DFT results

At the HSE06@PBE level, the (0001) surface of α-quartz germanium oxide in P3_221 (9.5 Å film) shows an ionization potential (IP) of 9.61 eV.
According to HSE03, the (0001) surface of Mg2Sb2Yb in P-3m1 (7.4 Å film) (remark: 4f levels left out) has an ionization potential (IP) of 4.19 eV.
At the PBEsol+U level, the (010) surface of ordered Hf0.5Ti0.5O2 in P2_1/m (5.8 Å film) shows an ionization potential (IP) of 7.59 eV.
According to HSE03, the (010) surface of GaIn2Sb3 in Imm2 (6.8 Å film) has an ionization potential (IP) of 4.76 eV.
According to GGA-PBEsol, the (11-20) surface of Al2CTe in R3m (7.2 Å film) has an ionization potential (IP) of 4.72 eV.
According to GGA-PBEsol, the (11-20) surface of Ga3AlAs4 in R3m (6.0 Å film) has an ionization potential (IP) of 5.10 eV.
At the HSE06@PBE level, the (11-20) surface of wurtzite zinc monoselenide (6.1 Å film) shows an ionization potential (IP) of 6.62 eV. In experiments on ZnSe (F-43m), the ionisation energy is 6.82 eV (vacuum-cleaved surface).
At the GGA-PBE level, the (110) surface of ScAlN2 in P4/mmm (8.7 Å film) shows an ionization potential (IP) of 3.67 eV.
At the PBE+D3(BJ) level, a sheet of O3I in P-1 (2 layers) shows an ionization potential (IP) of 7.99 eV.
According to GGA-PBEsol, the (11-20) surface of PbSSeSn in R3m (8.5 Å film) has an ionization potential (IP) of 4.57 eV.
At the r²SCAN level, the (11-20) surface of CaCuP in P6_3/mmc (4.0 Å film) shows an ionization potential (IP) of 3.83 eV.
At the GGA-PBE level, the (001) surface of rock-salt RbCl in Fm-3m (13.4 Å film) shows an ionization potential (IP) of 6.00 eV.
According to GGA-PBE, the (10-10) surface of Al3In2N6Sc in P31m (14.8 Å film) has an ionization potential (IP) of 5.36 eV.
At the PBE+D3(BJ) level, an atomically thin sheet of HfSe6Sn2 in C2/m (1 layer) shows an ionization potential (IP) of 5.82 eV.
According to GGA-PBE, an atomically thin sheet of 2H-tungsten(IV) telluride in P6_3/mmc (1 layer) has an ionization potential (IP) of 3.99 eV.
At the HSEsol level, the (10-10) surface of lonsdaleite (C) in P63/mmc (6.5 Å film, hydrogen-capped) shows an ionization potential (IP) of 3.90 eV.
At the GGA-PBEsol level, the (010) surface of ordered In0.5Ga0.5N in Pmc2_1 (11.7 Å film) shows an ionization potential (IP) of 5.16 eV.
According to LAK, the (110) surface of thortveitite-type Cd2As2O7 in C2/m (16.4 Å film) has an ionization potential (IP) of 7.64 eV.
According to r²SCAN, the (001) surface of OsSe2 in Pa-3 (5.9 Å film) has an ionization potential (IP) of 4.91 eV.
At the GGA-PBE level, the (11-20) surface of CuPt-ordered Ga2AsSb in R3m (4.2 Å film) shows an ionization potential (IP) of 4.84 eV.
At the MS2 level, an atomically thin sheet of 1T-platinum(IV) selenide (2 layers) shows an ionization potential (IP) of 4.98 eV.
At the PBE+D3(BJ) level, an atomically thin sheet of GeS2Se2Sn in Pm (2 layers) (remark: doubtful) shows an ionization potential (IP) of 5.64 eV.
At the HSE06@PBE level, an atomically thin sheet of InTe (indium(II) telluride) in P-6m2 (2 layers) shows an ionization potential (IP) of 5.36 eV.
At the HSEsol level, the (10-10) surface of hexagonal diamond Si in P63/mmc (16.6 Å film, hydrogen-capped) shows an ionization potential (IP) of 4.88 eV.
At the r²SCAN level, the (11-20) surface of LiNbO2 in P63/mmc (4.3 Å film) shows an ionization potential (IP) of 2.97 eV.
According to LDA, the (001) surface of α-cristobalite SiO2 in P41212 (7.0 Å film) has an ionization potential (IP) of 8.41 eV. When SiO2 (amorphous) is measured, the ionisation energy is 9.4 eV.
At the GGA-PBEsol level, an atomically thin sheet of Ge6PbS3Se5Sn (remark: doubtful) shows an ionization potential (IP) of 4.74 eV.
At the GGA-PBEsol level, the (010) surface of Pb3Se2Te in P2_1/m (6.6 Å film) shows an ionization potential (IP) of 4.57 eV.
According to HSE06@PBE, the (0001) surface of α-quartz-type beryllium difluoride (10.6 Å film) has an ionization potential (IP) of 11.54 eV.
At the TPSS level, the (010) surface of AsIn3PSb in Imm2 (6.6 Å film) shows an ionization potential (IP) of 4.67 eV.
At the HSE06@PBE level, the (010) surface of Ga3AlN2P2 in Cm (5.3 Å film) shows an ionization potential (IP) of 6.05 eV.
According to HSE, the (11-20) surface of KSn2AsBr2 in P-6m2 (6.3 Å film) has an ionization potential (IP) of 4.68 eV.